{"formula": "Ti3Ir2CuGaAl2", "sg": "Amm2", "case": "193Ir Mössbauer spectrum", "xc": "r2SCAN meta-GGA", "iridium isomer shift referenced to metallic iridium [mm/s]": 1.23}
{"formula": "TlAg2AlF6 (thallium silver aluminum fluoride)", "sg": "R-3", "xc": "r2SCAN meta-GGA", "mean Bader effective charge QB of Tl [e]": 0.90, "mean Bader effective charge QB of Ag [e]": 0.78, "mean Bader effective charge QB of Al [e]": 2.63, "mean Bader effective charge QB of F [e]": -0.85}
{"formula": "Ca-Mg-Zn compound CaMgZn", "sg": "Cmcm", "xc": "r2SCAN meta-GGA", "ε2^inter(3 eV)": 4.2, "ε2^inter(5 eV)": 3.0}
{"formula": "Ge1 In1 O3", "sg": "P-31m", "xc": "r2SCAN meta-GGA", "elastic shear modulus [GPa]": 47.7, "modulus of elasticity in tension [GPa]": 126, "Poisson's ratio ν": 0.32, "mass density [g/cc]": 5.36, "bulk modulus B [GPa]": 113, "universal anisotropic index": 0.77}
{"formula": "Sc-Ni-Ga compound Sc5NiGa4", "sg": "P4/mmm", "xc": "r2SCAN meta-GGA", "theoretical VBM–CBM gap [eV]": 0.00}
{"formula": "K2NaCrCl6 (potassium sodium chromium chloride)", "sg": "Fm-3m", "xc": "r2SCAN+U+rVV10", "m*_DOS (electrons) [m_0]": 1.9, "300 K effective density of conduction-band states NC [cm^-3]": 6.6e+19, "CB1–CB2 separation within the CBM spin channel [eV]": 0.18, "effective mass of a hole (m*h) [m_0]": 2.2, "m*_DOS,h [m_0]": 7.3, "valence-band effective DOS at room temperature [cm^-3]": 5e+20}
{"formula": "Cu1 O1 S1 Y1", "sg": "P2_1", "xc": "r2SCAN meta-GGA", "V/N [Å³ per atom]": 20.4}
{"formula": "Y-Ni-Al compound YNi2Al", "sg": "R-3m", "xc": "r2SCAN meta-GGA", "zz component of the Al electric-field-gradient tensor in its principal axis system [×10²¹ V/m²]": 4.18, "aluminum electric field gradient (EFG) asymmetry parameter": 0.00, "Al NQCC (absolute value) [MHz]": 14.8, "Al NQR frequency ν_NQR (highest line) [MHz]": 4.44}
{"formula": "FrKTe4 (francium potassium telluride)", "sg": "P4/mmm", "xc": "r2SCAN+rVV10", "nearest-neighbour spacing d(Te–Te) [Å]": 3.17, "shortest K–Te bond length [Å]": 3.58, "shortest Fr–Te bond length [Å]": 3.93}
{"formula": "Mg-Pd-Sn compound MgPd2Sn2", "sg": "Pmmn", "xc": "r2SCAN meta-GGA", "bulk resistivity times mean free path along the axis where the product is largest [×10⁻¹⁶ Ω m²]": 29.3}
{"formula": "Cr1 O7 P2 Rb1", "sg": "P2_1/c", "xc": "r2SCAN+U", "m*_DOS (electrons) [m_0]": 5.9, "300 K effective density of conduction-band states NC [cm^-3]": 3.6e+20, "CB1–CB2 separation within the CBM spin channel [eV]": 0.00, "effective mass of a hole (m*h) [m_0]": 9.0, "m*_DOS,h [m_0]": 13, "valence-band effective DOS at room temperature [cm^-3]": 1.2e+21}
{"formula": "Na5CoH8", "sg": "Cmmm", "xc": "r2SCAN meta-GGA", "effective mass of holes in the c direction [m_0]": 45}